GeAs$_{2}$Te$_{4}$ [R-3m] by r2SCAN+D4 => magnetization M 0.00 μB per atom
Na$_{2}$AgIn$_{2}$ [R-3m] by r2SCAN => magnetization M 0.00 μB per atom